Computed values

Compound & Space group & Method & E$_{form}$ [eV atom⁻¹] \\
\hline
InPb2Bi & I4/mmm & DFT-r2SCAN & 0.04 \\
SrCu$_2$O$_3$ & Cmmm, No. 65 & r2SCAN+U & -1.59 \\
Zr$_2$AlN & P6$_3$/mmc, No. 194 & DFT-r2SCAN & -1.20 \\
MgAl2Ge2 & P-3m1 & r2SCAN+rVV10 & -0.13 \\
BaCaTl$_6$ & P4/mmm, No. 123 & DFT-r2SCAN & -0.29 \\
Ca3Pd2O6 & C2/c & DFT-r2SCAN & -2.04 \\
PtSi2As2 & P21/c & r2SCAN+rVV10 & -0.25 \\
Mg$_3$Te$_2$I$_2$ & P$\bar{3}$m1, No. 164 & r2SCAN+rVV10 & -1.10 \\
Li$_2$TaSbO$_6$ & R3, No. 146 & DFT-r2SCAN & -2.39 \\
LiCu$_2$Al & P6$_3$/mmc, No. 194 & DFT-r2SCAN & -0.10 \\
Pb$_5$Ti$_5$O$_{14}$ & P1, No. 1 & r2SCAN+U & -2.43 \\
Be$_6$GeO$_8$ & P$\bar{4}$2m, No. 111 & DFT-r2SCAN & -2.69 \\